At the MACE-MPA-0 (machine-learned potential) level, Hf₄NiPd₇Pb₄ (P4̄3m) shows a formation energy of -0.43 eV per atom.
According to OFR2, HgSnAs (C2) has a formation energy of 0.09 eV per atom.
According to DFT (PBEsol), VCo₂ (Fd3̄m) has a formation energy of -0.06 eV per atom.
According to r2SCAN meta-GGA, MnVSe3 (P21/m) (remark: doubtful: it includes the strain energy of another functional's geometry) has a formation energy of -0.84 eV per atom.